First-principles data

DFT (PBEsol) run on rhombohedral ordered ZnSe0.5Te0.5 in R3m, No. 160, R3m configuration, 38% heteroatomic pairs finished: energy per atom referenced to the R3m-ordered phase with 25% unlike pairs = 0.906 meV per atom
DFT (r2SCAN) run on rhombohedral ordered AlAs0.375Sb0.625 in R3m, No. 160, R3m configuration, 38% heteroatomic pairs finished: energy per atom referenced to the R3m-ordered phase with 25% unlike pairs = 1.068 meV per atom